{"formula": "free-standing (001) slab of polar orthorhombic (Pca21) ZrO₂ with 2 cation layers", "case": "spontaneous polarization along c, positive termination takes up 1 OH⁻ and negative termination 1 H⁺, both per 27 Å²", "xc": "PBEsol on r2SCAN+rVV10 geometries", "remark": "not checked against measurements", "polymorph energy of the bulk from which the slab was cut, measured from the monoclinic (P21/c) bulk [meV per cation]": 52.3}
{"formula": "free-standing (011) slab of polar orthorhombic (Pca21) Hf₀.₅Zr₀.₅O₂ with 8 cation layers", "case": "polar axis c, Hf and Zr in alternate planes, with 1 × (O replaced by NH) on each face per 37 Å² cell, faces named by its polarization as cut", "xc": "LDA on r2SCAN+rVV10 geometries", "remark": "not checked against measurements", "polymorph energy of the bulk from which the slab was cut, measured from the monoclinic (P21/c) bulk [meV per cation]": 43.3}
{"formula": "a free-standing (110) film of 3 cation layers cut from tetragonal (P42/nmc) HfO2", "case": "indexed on a 3.6 × 3.6 × 5.2 Å cell, bare", "xc": "LDA on r2SCAN+rVV10 geometries", "remark": "not checked against measurements", "polymorph energy of the bulk from which the slab was cut, measured from the monoclinic (P21/c) bulk [meV per cation]": 114.6}